First-principles data

Sb4Se5S, freestanding sheet, -0.8% in-plane uniaxial strain perpendicular to the shortest lattice vector by PBE0@PBE => electron affinity χ 4.19 eV
Si3C5, freestanding sheet, +1.6% in-plane biaxial strain by DFT-LDA (remark: doubtful) => electron affinity χ 4.35 eV
InS, sheet, +0.5% biaxial strain in its plane by rSCAN => electron affinity χ 3.71 eV
B3P2N, freestanding sheet by HSE06@PBE => electron affinity χ 3.12 eV
InBiSb4Se6Te3, sheet, +4.8% biaxial strain in its plane by DFT (PBEsol) (remark: doubtful) => electron affinity χ 5.07 eV
InGaS2, freestanding sheet, in the unit cell of InGaSe2 by r2SCAN+D3(BJ) (remark: doubtful) => electron affinity χ 4.88 eV
HfZrSe4, freestanding sheet by DFT (PBE) => electron affinity χ 5.08 eV
Sb2Te3, sheet by DFT (PBEsol) => electron affinity χ 4.26 eV
In2GaAlSe6, freestanding sheet, +1.5% in-plane biaxial strain by revPBE+D3(BJ) => electron affinity χ 4.33 eV
SnSeTe, freestanding sheet by HSE06 hybrid DFT (remark: doubtful: this k-mesh is coarse for a metal) => electron affinity χ 5.48 eV
BiSbS3, freestanding sheet by r2SCAN+D4 (remark: doubtful) => electron affinity χ 5.21 eV
HfZr2S6, freestanding sheet, +0.75% in-plane uniaxial strain perpendicular to the shortest lattice vector by DFT-LDA => electron affinity χ 5.52 eV